Calculated properties

At the LDA level, Ti5Si3 (P63/mcm) shows an average DOS within approximately ±0.4 eV of the Fermi level of 0.731 states/eV per atom. At the vdW-DF2 level, Pb2RuBiO6 (#14) (remark: not the ground state; doubtful: it includes the strain energy of another functional's geometry) shows a heat of formation of -1.3 eV/atom. At the HSE06 level, MnTi2S4 (C2/m) (remark: doubtful) shows a maximum spin magnetic moment on a single atom of 4.382 Bohr magnetons. According to r²SCAN, Sr4Ag6AlGaSn8 (#121) has a calculated density of 6.701 g/cc, a mean NN distance of 2.915 angstrom, a cell parameter a of 6.439 angstrom, a length of lattice vector c of 24.44 angstrom, an avg. distance from Al to its 4 NNs of 2.805 angstrom and an avg. distance from Ga to its 4 NNs of 2.812 angstrom. According to r²SCAN, Sr4CaZn (#123) has an average DOS within approximately ±0.2 eV of the Fermi level of 1.135 states/eV per atom, a GH of 9.73 GPa, a Young's modulus (Voigt–Reuss–Hill average) of 24.29 GPa, a c11 of 36.57 GPa, a c12 of 1.33 GPa and a c13 of 10.40 GPa. At the r²SCAN level, Rh8Pd (#139) shows a mean atomic volume of 14 A^3/atom. According to r²SCAN, a (10-10)-oriented surface of ScAuIn (#189) (17.6 Å thick film) has an average DOS within approximately ±0.2 eV of the Fermi level of 0.510 states/eV per atom. According to SevenNet-l3i5 (machine-learned potential), Zr3TiB2 (#8) has a bulk elastic modulus of 123 GPa. At the HSE06 level, the (001) surface of HfO2 (Pbcn) (10.4 Å film) shows an EA of 2.4 eV. In the lab, HfO2 (phase not stated) shows an electron affinity of 2.5 eV. At the HSE12s level, a (11-20)-oriented surface of VMoN2 (#187) (5.6 Å thick film) shows a work function Φ of 4.7 eV. At the PBEsol+SOC level, Tb2O3 (P-3m1) shows a magnetic moment per atom of 2.4 μB per atom. At the SCAN+rVV10 level, Se-site N (next to 1 Ga and 3 Ni) in Ni5GaSe8 (#119) (site fraction 1/16) shows an average DOS within approximately ±0.4 eV of the Fermi level of 0.565 states/eV per atom.